rev-vdW-DF2 predicts that monoclinic ordered W₀.₅Mo₀.₅O₃ (space group P2₁/m, monoclinic) (-3% uniaxial strain along [001]) has an electron effective mass of 0.53 m₀.

DFT (PBEsol) gives rhombohedral InGaAl₂O₆ (space group R3, rhombohedral) an electron effective mass of 0.29 m₀.

DFT (LDA) predicts that W4SSe7 (space group P3m1) (+1.6% biaxial strain in the (0001) plane) has an electron effective mass of 0.47 m₀.

DFT (PBE) predicts that monoclinic Bi₃AlO₆ (space group Cm, monoclinic) has an electron effective mass of 0.81 m₀.

SCAN gives monoclinic Cu₂PbO₂ (space group C2/c, monoclinic) (-0.75% biaxial strain in the (010) plane) an electron effective mass of 0.41 m₀.

PBE+D3(BJ) gives rhombohedral InGaO₃ (space group R3̄, rhombohedral) (+1.6% biaxial strain in the (0001) plane, other dimensions held) an electron effective mass of 0.16 m₀.

DFT (LDA) predicts that rhombohedral InAlSn₂O₆ (space group R3, rhombohedral) has an electron effective mass of 1.46 m₀.

DFT (PBEsol) gives orthorhombic BaPbTi₂O₆ (space group Amm2, orthorhombic) (-0.8% uniaxial strain along [001]) an electron effective mass of 0.73 m₀.

DFT (PBE) predicts that a freestanding sheet of HfSSe (remark: doubtful: the result may have an error that comes from the set-up or the analysis) has an electron effective mass of 0.63 m₀.

In experiments on unstrained AlSb (F-43m), the electron mass is 0.3 m_e (optical). DFT (LDA) gives wurtzite AlSb (space group P6₃mc, hexagonal) (-4.5% biaxial strain in the (0001) plane) an electron effective mass of 0.26 m₀.

DFT (PBE) gives cubic CsRbZrI₆ (space group F4̄3m, cubic) (remark: doubtful) an electron effective mass of 1.25 m₀.

DFT (PBEsol) predicts that orthorhombic KY₂CuS₄ (space group Cmcm, orthorhombic) (+1% biaxial strain in the (001) plane, other dimensions held) has an electron effective mass of 0.72 m₀.